Computed values

Task: estimate the rev-vdW-DF2 result for the MoSi2(10-11) surface reaction MoCl4* → MoCl3* + Cl* (hexagonal crystal structure, Si-terminated slab) (remark: the surface itself rearranges; the barrier may be too low, as DFT didn't follow the whole path).
Answer: breaking Mo-Cl bond distance at the TS 3.02 Å, magnitude of the imaginary frequency at the transition state in the rigid-slab approximation 45 cm-1, net charge on the adsorbate at the saddle point (Bader partitioning) -1.56 e and E_ZPE(TS) − E_ZPE(IS) -0.01 eV

Q: What does rev-vdW-DF2 give for the elementary step MoO2Cl* + * → MoO2* + Cl* on Mo(110) (remark: the saddle is mainly another motion than the bond's breaking)?
A: The breaking Mo-Cl bond distance at the TS is 2.37 Å, the magnitude of the imaginary frequency at the transition state in the rigid-slab approximation is 66 cm-1, the net charge on the adsorbate at the saddle point (Bader partitioning) is -1.93 e and the E_ZPE(TS) − E_ZPE(IS) is 0.00 eV.